{"compound": "gaseous LaH(OiPr)2", "system": "name: hydridodiisopropoxolanthanum", "method": "binary-encounter-Bethe (BEB) theory on G0W0 levels//ωB97X-D3(BJ)", "remark": "not checked against measurements", "total electron-impact ionization cross section at 10 eV [Å²]": 0.675, "total electron-impact ionization cross section at 12 eV [Å²]": 2.09, "total electron-impact ionization cross section at 15 eV [Å²]": 5.17, "total electron-impact ionization cross section at 20 eV [Å²]": 11.3, "total electron-impact ionization cross section at 30 eV [Å²]": 19.9, "total electron-impact ionization cross section at 50 eV [Å²]": 27.0}
{"compound": "gaseous PdCl2(tmeda)", "system": "name: dichloro(tetramethylethylenediamine)palladium", "method": "binary-encounter-Bethe (BEB) theory on G0W0 levels//ωB97X-D3(BJ)", "remark": "not checked against measurements", "total electron-impact ionization cross section at 10 eV [Å²]": 0.903, "total electron-impact ionization cross section at 12 eV [Å²]": 3.06, "total electron-impact ionization cross section at 15 eV [Å²]": 7.05, "total electron-impact ionization cross section at 20 eV [Å²]": 14.7, "total electron-impact ionization cross section at 30 eV [Å²]": 25.8, "total electron-impact ionization cross section at 50 eV [Å²]": 34.9}
{"compound": "gaseous IrBr(CO)", "system": "name: bromo(carbonyl)iridium", "method": "binary-encounter-Bethe (BEB) theory on G0W0 levels//ωB97X-D3(BJ)", "remark": "not checked against measurements", "total electron-impact ionization cross section at 10 eV [Å²]": 0.144, "total electron-impact ionization cross section at 12 eV [Å²]": 1.05, "total electron-impact ionization cross section at 15 eV [Å²]": 3.14, "total electron-impact ionization cross section at 20 eV [Å²]": 6.14, "total electron-impact ionization cross section at 30 eV [Å²]": 10.2, "total electron-impact ionization cross section at 50 eV [Å²]": 13.2}
{"compound": "gaseous Sb(SiH3)3", "system": "name: tris(silyl)antimony", "method": "binary-encounter-Bethe (BEB) theory on G0W0 levels//ωB97X-D3(BJ)", "remark": "not checked against measurements", "total electron-impact ionization cross section at 10 eV [Å²]": 0.285, "total electron-impact ionization cross section at 12 eV [Å²]": 1.68, "total electron-impact ionization cross section at 15 eV [Å²]": 4.94, "total electron-impact ionization cross section at 20 eV [Å²]": 10.2, "total electron-impact ionization cross section at 30 eV [Å²]": 16.5, "total electron-impact ionization cross section at 50 eV [Å²]": 19.6}
{"compound": "gaseous WO2(NMe2)2", "system": "name: bis(dimethylamido)dioxotungsten", "method": "binary-encounter-Bethe (BEB) theory on G0W0 levels//ωB97X-D3(BJ)", "remark": "not checked against measurements", "total electron-impact ionization cross section at 10 eV [Å²]": 0.217, "total electron-impact ionization cross section at 12 eV [Å²]": 0.933, "total electron-impact ionization cross section at 15 eV [Å²]": 3.13, "total electron-impact ionization cross section at 20 eV [Å²]": 8.34, "total electron-impact ionization cross section at 30 eV [Å²]": 16.1, "total electron-impact ionization cross section at 50 eV [Å²]": 22.8}
{"compound": "gaseous SiCl3(iPr-amd)", "system": "name: trichloro(N,N'-diisopropylacetamidinato)silane", "method": "binary-encounter-Bethe (BEB) theory on Hartree-Fock orbitals with an ωB97M-V threshold", "remark": "not checked against measurements", "total electron-impact ionization cross section at 10 eV [Å²]": 0.196, "total electron-impact ionization cross section at 12 eV [Å²]": 0.728, "total electron-impact ionization cross section at 15 eV [Å²]": 3.53, "total electron-impact ionization cross section at 20 eV [Å²]": 11.0, "total electron-impact ionization cross section at 30 eV [Å²]": 22.5, "total electron-impact ionization cross section at 50 eV [Å²]": 32.4}
{"compound": "gaseous GeH3(NMe2)", "system": "name: (dimethylamino)germane", "method": "binary-encounter-Bethe (BEB) theory on G0W0 levels//ωB97X-D3(BJ)", "remark": "not checked against measurements", "total electron-impact ionization cross section at 10 eV [Å²]": 0.215, "total electron-impact ionization cross section at 12 eV [Å²]": 0.548, "total electron-impact ionization cross section at 15 eV [Å²]": 1.98, "total electron-impact ionization cross section at 20 eV [Å²]": 5.07, "total electron-impact ionization cross section at 30 eV [Å²]": 9.46, "total electron-impact ionization cross section at 50 eV [Å²]": 12.7}
{"compound": "gaseous SH(OiPr)", "system": "name: hydrido(isopropoxo)sulfur", "method": "binary-encounter-Bethe (BEB) theory on G0W0 levels//ωB97X-D3(BJ)", "remark": "not checked against measurements", "total electron-impact ionization cross section at 10 eV [Å²]": 0.0958, "total electron-impact ionization cross section at 12 eV [Å²]": 0.549, "total electron-impact ionization cross section at 15 eV [Å²]": 1.85, "total electron-impact ionization cross section at 20 eV [Å²]": 4.98, "total electron-impact ionization cross section at 30 eV [Å²]": 9.65, "total electron-impact ionization cross section at 50 eV [Å²]": 13.5}
{"compound": "gaseous Rh(hfac)(C2H4)", "system": "name: (ethylene)(hexafluoroacetylacetonato)rhodium", "method": "binary-encounter-Bethe (BEB) theory on G0W0 levels//ωB97X-D3(BJ)", "remark": "not checked against measurements", "total electron-impact ionization cross section at 10 eV [Å²]": 0.557, "total electron-impact ionization cross section at 12 eV [Å²]": 1.70, "total electron-impact ionization cross section at 15 eV [Å²]": 3.82, "total electron-impact ionization cross section at 20 eV [Å²]": 8.79, "total electron-impact ionization cross section at 30 eV [Å²]": 17.8, "total electron-impact ionization cross section at 50 eV [Å²]": 26.7}
{"compound": "gaseous Me2S2", "system": "name: dimethyl disulfide", "method": "binary-encounter-Bethe (BEB) theory on G0W0 levels//ωB97X-D3(BJ)", "remark": "not checked against measurements", "total electron-impact ionization cross section at 10 eV [Å²]": 0.345, "total electron-impact ionization cross section at 12 eV [Å²]": 1.21, "total electron-impact ionization cross section at 15 eV [Å²]": 2.89, "total electron-impact ionization cross section at 20 eV [Å²]": 6.26, "total electron-impact ionization cross section at 30 eV [Å²]": 10.8, "total electron-impact ionization cross section at 50 eV [Å²]": 14.0}
{"compound": "gaseous ZrCpMe3", "system": "name: (cyclopentadienyl)trimethylzirconium", "method": "binary-encounter-Bethe (BEB) theory on G0W0 levels//ωB97X-D3(BJ)", "remark": "not checked against measurements", "total electron-impact ionization cross section at 10 eV [Å²]": 0.573, "total electron-impact ionization cross section at 12 eV [Å²]": 2.20, "total electron-impact ionization cross section at 15 eV [Å²]": 5.49, "total electron-impact ionization cross section at 20 eV [Å²]": 11.7, "total electron-impact ionization cross section at 30 eV [Å²]": 20.2, "total electron-impact ionization cross section at 50 eV [Å²]": 26.6}
{"compound": "gaseous ZnEt2(AsH3)", "system": "name: (arsine)diethylzinc", "method": "binary-encounter-Bethe (BEB) theory on G0W0 levels//ωB97X-D3(BJ)", "remark": "not checked against measurements", "total electron-impact ionization cross section at 10 eV [Å²]": 0.349, "total electron-impact ionization cross section at 12 eV [Å²]": 1.09, "total electron-impact ionization cross section at 15 eV [Å²]": 3.59, "total electron-impact ionization cross section at 20 eV [Å²]": 8.40, "total electron-impact ionization cross section at 30 eV [Å²]": 15.1, "total electron-impact ionization cross section at 50 eV [Å²]": 20.2}
{"compound": "gaseous CHClI", "system": "name: chloroiodomethyl radical", "method": "binary-encounter-Bethe (BEB) theory on G0W0 levels//ωB97X-D3(BJ)", "remark": "not checked against measurements", "total electron-impact ionization cross section at 10 eV [Å²]": 0.178, "total electron-impact ionization cross section at 12 eV [Å²]": 0.945, "total electron-impact ionization cross section at 15 eV [Å²]": 2.63, "total electron-impact ionization cross section at 20 eV [Å²]": 5.34, "total electron-impact ionization cross section at 30 eV [Å²]": 8.76, "total electron-impact ionization cross section at 50 eV [Å²]": 11.1}
{"compound": "gaseous HfH(NMe2)3", "system": "name: tris(dimethylamido)hydridohafnium", "method": "binary-encounter-Bethe (BEB) theory on Hartree-Fock orbitals with an ωB97M-V threshold", "remark": "not checked against measurements", "total electron-impact ionization cross section at 10 eV [Å²]": 0.838, "total electron-impact ionization cross section at 12 eV [Å²]": 2.10, "total electron-impact ionization cross section at 15 eV [Å²]": 4.60}
{"compound": "gaseous MoCl5(AsH3)", "system": "name: (arsine)pentachloromolybdenum", "method": "binary-encounter-Bethe (BEB) theory on G0W0 levels//ωB97X-D3(BJ)", "remark": "not checked against measurements", "total electron-impact ionization cross section at 10 eV [Å²]": 0.0533, "total electron-impact ionization cross section at 12 eV [Å²]": 1.01, "total electron-impact ionization cross section at 15 eV [Å²]": 4.76, "total electron-impact ionization cross section at 20 eV [Å²]": 11.9, "total electron-impact ionization cross section at 30 eV [Å²]": 20.8, "total electron-impact ionization cross section at 50 eV [Å²]": 27.2}
{"compound": "gaseous CoMe(CO)4", "system": "name: tetracarbonyl(methyl)cobalt", "method": "binary-encounter-Bethe (BEB) theory on Hartree-Fock orbitals with an ωB97M-V threshold", "remark": "not checked against measurements; its ionization threshold is unsure", "total electron-impact ionization cross section at 10 eV [Å²]": 0.243}